Q: What does r2SCAN+rVV10 give for Ar$_{2}$P$_{2}$S$_{5}$ [I$\bar{4}$, #82]?
A: The formation energy is -0.2 eV/atom.

Task: estimate the r2SCAN+U result for VCoRbO$_{4}$ [P6$_{3}$, #173].
Answer: calculated least direct gap 2.87 eV